Task: estimate the r2SCAN+D3(BJ) result for Ga2SeS (P21/m) (remark: doubtful).
Answer: VRH Poisson's ratio 0.158

Q: What does RPA@r2SCAN give for niobium monosulfide (NbS) (P-6m2)?
A: The E_form is -1.12 eV atom⁻¹.

Q: What does r²SCAN give for FePt2Zn (P4/mmm) (+1.2% isotropic strain within the (001) plane)?
A: The net spin moment is 0.93 μB per atom.

Q: What does GGA-PBEsol give for AlAg3Cu4 (Pmm2) (same cell size and shape as NiAg3Cu4)?
A: The average nearest-neighbor distance ⟨dNN⟩ is 2.601 Å and the mean Al-site bond distance (CN = 12) is 2.666 Å.

Q: What does RPA@PBEsol give for CoNiCu (P3m1) (remark: doubtful: it includes the strain energy of another functional's geometry)?
A: The E_form is 0.03 eV atom⁻¹.

Q: What does HSE06 give for CaNiCl6 (R-3)?
A: The V/N is 23.6 A^3/atom.

Task: estimate the GGA-PBEsol result for Ga3AlPBi3 (Pmm2).
Answer: V/N 28.5 A^3/atom

Q: What does r²SCAN give for NiPtBi3 (P21/m)?
A: The density of states within about 0.2 eV of the Fermi energy is 0.485 states/eV per atom.